{"compound": "a free-standing (101) film of 6 cation layers cut from tetragonal (P42/nmc) Hf0.5Zr0.5O2", "system": "indexed on a 3.6 × 3.6 × 5.2 Å cell, Hf and Zr in alternate planes, bare, doped with 2 Ga for Hf and 1 O vacancy per 45 Å² cell, dopants in the middle layers", "method": "r2SCAN+rVV10", "remark": "not checked against measurements; the doped film is only metastable", "ΔE_sol per Ga, β-Ga2O3 → m-HfO2 [eV per Ga]": 0.909, "magnitude of the doping-induced change in the vacuum-level step [eV]": 0.08}